DFT results

InGaZnO4 with an amorphous structure, O atom (bonded to 2 In and 2 Zn; 3.12 Å from the defect) at an O vacancy holding two H (charge +2; as one H on metal and a hydroxyl; the missing O was bonded to 3 In and 1 Zn; nearest metals In at 2.0 Å, In at 2.3 Å, In at 2.4 Å, Zn at 2.4 Å and Zn at 3.0 Å) | DFT (r2SCAN) (remark: such values missed their lab check; a learned potential made the glass) | ¹⁷O quadrupole coupling C_Q (eQV_zz/h) 4.04 MHz | electric field gradient asymmetry parameter 0.69